[SevenNet-0 (machine-learned potential)] monoclinic ordered PtS₁.₅Te₀.₂₅Se₀.₂₅ in #8 (remark: doubtful: it includes the strain energy of another functional's geometry): enthalpy of mixing ΔH_mix from the Pm end members Pt₂S₃Se and Pt₂S₃Te = -2.685 meV/atom